{"compound": "Co2Al5", "space_group": "P63/mmc", "system": "Cu substituting for Co (Cu_{Co}) (6-fold site), substitution level 1/8", "method": "PBEsol", "electronic density of states near the Fermi level (within about 0.4 eV) [states/eV per atom]": 0.308}
{"compound": "PtTa2Se6", "system": "2D sheet", "method": "PBEsol", "electronic density of states near the Fermi level (within about 0.4 eV) [states/eV per atom]": 0.192}
{"compound": "epsilon-Fe5Al8", "method": "HSE12", "electronic density of states near the Fermi level (within about 0.4 eV) [states/eV per atom]": 0.251, "electron spin polarization in an energy window around E_F [%]": -6.94, "largest on-site spin moment [Bohr magnetons]": 2.826}
{"compound": "Co2FeSi", "space_group": "Fm-3m", "system": "Nb substituting for Fe, 1 in 8", "method": "MVS", "electronic density of states near the Fermi level (within about 0.4 eV) [states/eV per atom]": 0.313, "net μ_spin per cell [Bohr magnetons]": 44.92, "largest on-site spin moment [Bohr magnetons]": 3.120}
{"compound": "Ni5Ge2", "space_group": "Cccm", "system": "neutral vacancy on the Ge sublattice (V_{Ge}), periodic cell with 28 atoms", "method": "mBEEF", "electronic density of states near the Fermi level (within about 0.4 eV) [states/eV per atom]": 0.809}
{"compound": "As3Se4", "system": "2D sheet", "method": "HSE06", "remark": "doubtful", "electronic density of states near the Fermi level (within about 0.4 eV) [states/eV per atom]": 0.319}
{"compound": "ZrTaSi", "space_group": "P4/nmm", "system": "neutral vacancy on the Zr sublattice (V_{Zr}), periodic cell with 24 atoms", "method": "rev-vdW-DF2", "electronic density of states near the Fermi level (within about 0.4 eV) [states/eV per atom]": 0.598}
{"compound": "rock-salt indium phosphide", "system": "W substituting for In (W_{In}), 6.25% W-doped", "method": "SOGGA", "electronic density of states near the Fermi level (within about 0.4 eV) [states/eV per atom]": 0.410}
{"compound": "MnFe2Co4Pd2", "space_group": "P3m1", "system": "Ga substituting for Co (next to 9 Co and 3 Pd), 6.25% Ga", "method": "r²SCAN", "electronic density of states near the Fermi level (within about 0.4 eV) [states/eV per atom]": 0.792, "electron spin polarization in an energy window around E_F [%]": -57.18, "net μ_spin per cell [Bohr magnetons]": 65.34, "largest on-site spin moment [Bohr magnetons]": 3.272}
{"compound": "C15 HfFe2", "space_group": "Fd-3m", "system": "Ta substituting for Hf (Ta_{Hf}), 25% Ta-doped", "method": "SCAN", "electronic density of states near the Fermi level (within about 0.4 eV) [states/eV per atom]": 0.594, "electron spin polarization in an energy window around E_F [%]": -15.24, "net μ_spin per cell [Bohr magnetons]": 14.37, "largest on-site spin moment [Bohr magnetons]": 2.205}
{"compound": "Ba6PN2", "space_group": "P-1", "system": "neutral vacancy on the Ba sublattice (V_{Ba}) (next to 3 N), periodic cell with 36 atoms", "method": "PBEsol", "remark": "doubtful: it relaxed to a cell whose proportions differ from the given one's by over 8%", "electronic density of states near the Fermi level (within about 0.4 eV) [states/eV per atom]": 0.551}
{"compound": "ZrTa3C4", "space_group": "I4/mmm", "system": "neutral vacancy on the Zr sublattice (V_{Zr}), periodic cell with 32 atoms", "method": "r²SCAN", "electronic density of states near the Fermi level (within about 0.4 eV) [states/eV per atom]": 0.232}
{"compound": "Nb2V3Ru", "space_group": "Cmmm", "method": "OFR2", "electronic density of states near the Fermi level (within about 0.4 eV) [states/eV per atom]": 0.989}
{"compound": "hexagonal tungsten mononitride", "space_group": "P-6m2", "system": "As substituting for N (As_{N}), substitution level 1/18", "method": "PBEsol", "electronic density of states near the Fermi level (within about 0.4 eV) [states/eV per atom]": 0.492}
{"compound": "Ta3Si5C8", "space_group": "P3m1", "system": "N substituting for C (N_{C}) (site 3 of 8), 12.5% N-doped", "method": "rSCAN", "electronic density of states near the Fermi level (within about 0.4 eV) [states/eV per atom]": 0.303}
{"compound": "AgAuSb2Te2", "space_group": "Cm", "method": "MS0", "electronic density of states near the Fermi level (within about 0.4 eV) [states/eV per atom]": 0.332, "excess enthalpy over a mechanical mixture of C2/m AgSbTe and C2/m AuSbTe [meV/atom]": 9.888}
{"compound": "YbIr2", "space_group": "Fd-3m", "method": "optB88-vdW", "electronic density of states near the Fermi level (within about 0.4 eV) [states/eV per atom]": 0.885}
{"compound": "Ta2TiC3", "space_group": "Pmmm", "system": "neutral Ti antisite on the Ta site (Ti_{Ta}) (site 2 of 3), periodic cell with 48 atoms", "method": "r2SCAN+SOC", "electronic density of states near the Fermi level (within about 0.4 eV) [states/eV per atom]": 0.297}
{"compound": "TaMo3W4B4", "space_group": "Amm2", "method": "r²SCAN", "electronic density of states near the Fermi level (within about 0.4 eV) [states/eV per atom]": 0.489}
{"compound": "Mo15Co", "space_group": "Pm-3m", "system": "neutral vacancy on the Mo sublattice (V_{Mo}) (site 4 of 4), periodic cell with 32 atoms", "method": "PBEsol", "electronic density of states near the Fermi level (within about 0.4 eV) [states/eV per atom]": 0.782, "electron spin polarization in an energy window around E_F [%]": -0.17, "net μ_spin per cell [Bohr magnetons]": 3.238, "largest on-site spin moment [Bohr magnetons]": 1.425}
{"compound": "Mg4Zr5", "space_group": "I4/mmm", "system": "neutral Zr antisite on the Mg site (Zr_{Mg}), periodic cell with 27 atoms", "method": "HSE06", "electronic density of states near the Fermi level (within about 0.4 eV) [states/eV per atom]": 0.803}
{"compound": "Nb2CuCS2", "space_group": "P3m1", "method": "r²SCAN", "electronic density of states near the Fermi level (within about 0.4 eV) [states/eV per atom]": 0.266}
{"compound": "TiSnPt2Se8", "space_group": "P-1", "system": "Sb substituting for Pt (Sb_{Pt}), substitution level 1/4", "method": "LDA", "electronic density of states near the Fermi level (within about 0.4 eV) [states/eV per atom]": 0.288}
{"compound": "TaMnPt6", "space_group": "P4/mmm", "method": "r²SCAN", "electronic density of states near the Fermi level (within about 0.4 eV) [states/eV per atom]": 0.469, "electron spin polarization in an energy window around E_F [%]": 10.69, "largest on-site spin moment [Bohr magnetons]": 4.209}
{"compound": "Pd3Au2In2Sn", "space_group": "R3m", "system": "Pt substituting for Pd (Pt_{Pd}) (next to 4 Au, 4 In and 3 Pd), 8.33% Pt-doped", "method": "HSE06", "electronic density of states near the Fermi level (within about 0.4 eV) [states/eV per atom]": 0.275}
{"compound": "PdAu6Cu", "space_group": "P4/mmm", "system": "neutral Au vacancy (next to 8 Au and 4 Cu), 32-atom cell", "method": "r²SCAN", "electronic density of states near the Fermi level (within about 0.4 eV) [states/eV per atom]": 0.299}
{"compound": "Ti3Cu4Al", "space_group": "Pmm2", "method": "optB88-vdW", "electronic density of states near the Fermi level (within about 0.4 eV) [states/eV per atom]": 0.677}
{"compound": "Ti24Al8C15P", "space_group": "P3m1", "method": "rev-vdW-DF2", "electronic density of states near the Fermi level (within about 0.4 eV) [states/eV per atom]": 0.348}
{"compound": "TiMo3S5Se3", "space_group": "Cm", "method": "r2SCAN+D3(BJ)", "electronic density of states near the Fermi level (within about 0.4 eV) [states/eV per atom]": 0.291}
{"compound": "GaAl2N2P", "space_group": "P3m1", "method": "LDA", "electronic density of states near the Fermi level (within about 0.4 eV) [states/eV per atom]": 0.063}
{"compound": "Hf2Ta3Si4", "space_group": "P21/c", "system": "neutral vacancy on the Si sublattice (V_{Si}) (next to 4 Hf, 1 Si and 4 Ta), periodic cell with 36 atoms", "method": "GAM", "electronic density of states near the Fermi level (within about 0.4 eV) [states/eV per atom]": 0.315}
{"compound": "La2Cu3Si", "space_group": "P63/mmc", "method": "PBEsol", "electronic density of states near the Fermi level (within about 0.4 eV) [states/eV per atom]": 0.430}